DFT results

| Crystal | System | Theory | Remark | Result |
|---|---|---|---|---|
| amorphous ternary oxide containing indium and zinc in a mole ratio of 1 to 5 | O atom (bonded to 2 In and 1 Zn; to 2 In and 2 Zn without the defect; 2.43 Å from the defect) at an O vacancy holding two H (charge 0; as two H on metals; the missing O was bonded to 2 In and 2 Zn; nearest metals Zn at 1.9 Å, In at 2.2 Å, In at 2.5 Å, Zn at 2.7 Å and Zn at 3.6 Å) | r²SCAN | such values missed their lab check; a learned potential made the glass | quadrupole coupling C_Q of ¹⁷O 4.54 MHz; field-gradient asymmetry η 0.10 |
| amorphous ternary oxide containing gallium and zinc in a mole ratio of 1 to 2 | O atom (bonded to 1 Ga and 2 Zn at 1.84 to 2.03 Å), quenched structure 6, no defects | HSE06 on r2SCAN geometries | such values missed their lab check; a learned potential made the glass | quadrupole coupling C_Q of ¹⁷O 4.09 MHz |
| In-Ga-Zn oxide (amorphous, 5:1:6 metal atomic ratio) | O atom (bonded to 2 In and 2 Zn at 1.99 to 2.27 Å), quenched structure 7, no defects | HSE06 on r2SCAN geometries | such values missed their lab check; a learned potential made the glass | quadrupole coupling C_Q of ¹⁷O -3.10 MHz |
| amorphous ternary oxide containing indium and zinc in a mole ratio of 1 to 3 | O atom (bonded to 4 Zn; 2.90 Å from the defect) at an O vacancy (charge 0; the missing O was bonded to 1 In and 3 Zn; nearest metals Zn at 1.6 Å, Zn at 1.8 Å, Zn at 1.8 Å, In at 2.6 Å and Zn at 3.1 Å) | HSE06 on r2SCAN geometries | such values missed their lab check; a learned potential made the glass | quadrupole coupling C_Q of ¹⁷O 0.90 MHz |